Calculated properties

beta-AlCaF5 by r2SCAN → magnetic moment 0.00 μ_B/atom
SnLiI3 (space group #36) by HSE06+D3 → enthalpy of formation -0.82 eV per atom
lapieite (NiCuSbS3) by HSE06 → theoretical direct gap Eg^dir 1.42 eV, theoretical SOC-corrected band gap 1.40 eV
In2C4As2N2H16S7 (space group #15) by r2SCAN+rVV10 → magnetic moment 0.00 μ_B/atom